Calculated properties

gaseous PMe3, name: trimethylphosphine by binary-encounter-Bethe (BEB) theory on Hartree-Fock orbitals with an ωB97M-V threshold (remark: this method missed its lab check) → total electron ionization (EI) cross-section maximum 12.6 Å²
wurtzite GaN (P63mc), B on Ga's site next to O on N's site, charge +1, Cs symmetry, local vibrational mode: the 7th highest of 10, in a phonon gap by r2SCAN (remark: its lab check passed, but had no case like this) → harmonic frequency 434 1/cm, mode wavenumber in the harmonic approximation (defect B as B-10 rather than B-11) 438 1/cm
A-lanthanum oxide, Zr_La, charge 0, spin 1/2, about Cs symmetry, nucleus: La with 7 O at 2.34 to 2.77 Å, 6.4 Å from the atom with the most spin, mean of 2 alike by HSE06 (remark: hardly checked against measurements for such a metal; this charge is never the stable one; the isotropic part lacks core polarization) → smallest-magnitude principal value of the ¹³⁹La hyperfine tensor 11.7 MHz, ¹³⁹La A-tensor principal component (intermediate in magnitude) 12.3 MHz, eigenvalue of the ¹³⁹La hyperfine interaction tensor with the largest absolute value 12.4 MHz
an intermediate of the gas-phase ligand exchange Ni(CH2CHCH2)Cp + Al(N(CH3)2)3 → Ni(N(CH3)2)Cp + Al(CH2CHCH2)(N(CH3)2)2, singlet, with both the old and the new bonds by PBE0-D3(BJ)//ωB97X-D3(BJ) (remark: not checked against measurements) → ΔH_298 with respect to the isolated reactants -61.3 kJ mol⁻¹